Within MACE-MPA-0+D3(BJ) (machine-learned potential), a Ge_{S} center (3-fold site) in chalcostibite copper antimony disulphide (1 of 16 replaced) is found to have an energy of substitution of 1.59 eV.